Calculated properties

Calculations on Al2Ga2B3P7 [#119] with PET-OMAD-S (machine-learned potential) yield a ΔEf of -0.3 eV per atom.

Calculations on IrSrCsH6 [#216] with DD-r2SCANH yield a computed lowest direct bandgap of 5.606 eV.

Calculations on Ni2B (dinickel boride) [#140] with CHGNet 0.3.0 (machine-learned potential) (remark: without LO-TO splitting) yield a highest-frequency Γ mode without LO–TO splitting of 382 1/cm.

With CHGNet 0.3.0 (machine-learned potential), we obtain for IrVSb [#216] (at 2.5 GPa) a lowest zone-center optical phonon frequency (negative if imaginary) of 90.76 1/cm.

With r2SCAN meta-GGA, we obtain for CuBa2O3 [#71] (remark: without LO-TO splitting) a highest-frequency Γ mode without LO–TO splitting of 465 1/cm.

Calculations on CoSi (cobalt monosilicide) [#71] with PBEsol+DMFT yield a computed band-gap energy of 0.0 eV.

With DFT-LDA, we obtain for ZrTiGeSe6 [#146] (remark: doubtful: it includes the strain energy of another functional's geometry) a ΔEf of -0.8 eV per atom.

With CHGNet 0.3.0+D3(BJ) (machine-learned potential), we obtain for WSnBaO6 [#149] a G_Hill of 25.13 GPa, a Young's modulus (Voigt–Reuss–Hill average) of 67.58 GPa, a C11 of 142.1 GPa, a C12 of 79.11 GPa, a C13 of 51.94 GPa and a C33 of 68.51 GPa.